DFT results

tetragonal Sc5AgIn4 (P4/mmm, tetragonal) by DFT (r2SCAN) -> states at the Fermi level per eV per atom of its element (Sc 3d) 0.92, states at the Fermi level per eV per atom of its element (Ag 4d) 0.083, states at the Fermi level per eV per atom of its element (In 5s) 0.022, states at the Fermi level per eV per atom of its element (In 5p) 0.18
cubic FeRhPtZn (F-43m, cubic) by DFT (r2SCAN) -> states at the Fermi level per eV per atom of its element (Fe 3d) 1.33, states at the Fermi level per eV per atom of its element (Rh 4d) 0.99, states at the Fermi level per eV per atom of its element (Pt 5d) 0.57, states at the Fermi level per eV per atom of its element (Zn 3d) 0.007
rhombohedral YPd3Al9 (R32, rhombohedral) by DFT (r2SCAN) -> states at the Fermi level per eV per atom of its element (Y 4d) 0.39, states at the Fermi level per eV per atom of its element (Pd 4d) 0.069, states at the Fermi level per eV per atom of its element (Al 3p) 0.13
monoclinic V6Mo2Mn (C2/m, monoclinic) by DFT (r2SCAN) -> states at the Fermi level per eV per atom of its element (V 3d) 0.91, states at the Fermi level per eV per atom of its element (Mo 4d) 0.39, states at the Fermi level per eV per atom of its element (Mn 3d) 0.52
Ba3Pd2P3 (Cmcm) by r2SCAN+rVV10 -> states at the Fermi level per eV per atom of its element (Ba 5d) 0.13, states at the Fermi level per eV per atom of its element (Pd 4d) 0.26, states at the Fermi level per eV per atom of its element (P 3p) 0.37
tetragonal SrIr4In8 (I4/mmm, tetragonal) by DFT (r2SCAN) -> states at the Fermi level per eV per atom of its element (Sr 4d) 0.42, states at the Fermi level per eV per atom of its element (Ir 5d) 0.69, states at the Fermi level per eV per atom of its element (In 5s) 0.058, states at the Fermi level per eV per atom of its element (In 5p) 0.34
YCu2Ga5 (Immm) by DFT (r2SCAN) -> states at the Fermi level per eV per atom of its element (Y 4d) 0.40, states at the Fermi level per eV per atom of its element (Cu 3d) 0.070, states at the Fermi level per eV per atom of its element (Ga 4s) 0.068, states at the Fermi level per eV per atom of its element (Ga 4p) 0.18
trigonal Zr2TiC3 (P-3m1, trigonal) by DFT (r2SCAN) -> states at the Fermi level per eV per atom of its element (Zr 4d) 0.087, states at the Fermi level per eV per atom of its element (Ti 3d) 0.12, states at the Fermi level per eV per atom of its element (C 2p) 0.16
Y7Au2S2 (Imm2) by DFT (r2SCAN) -> states at the Fermi level per eV per atom of its element (Y 4d) 0.67, states at the Fermi level per eV per atom of its element (Au 5d) 0.057, states at the Fermi level per eV per atom of its element (S 3p) 0.038
Cs2Mo3As3 (P-6m2) by r2SCAN+rVV10 -> states at the Fermi level per eV per atom of its element (Mo 4d) 0.54, states at the Fermi level per eV per atom of its element (As 4s) 0.009, states at the Fermi level per eV per atom of its element (As 4p) 0.31
tetragonal TiPdCd (P4/nmm, tetragonal) by DFT (r2SCAN) -> states at the Fermi level per eV per atom of its element (Ti 3d) 0.79, states at the Fermi level per eV per atom of its element (Pd 4d) 0.26, states at the Fermi level per eV per atom of its element (Cd 4d) 0.006
Ni9Al2Sb (P4/mmm) by DFT (r2SCAN) -> states at the Fermi level per eV per atom of its element (Ni 3d) 0.57, states at the Fermi level per eV per atom of its element (Al 3p) 0.088, states at the Fermi level per eV per atom of its element (Sb 5s) 0.007, states at the Fermi level per eV per atom of its element (Sb 5p) 0.11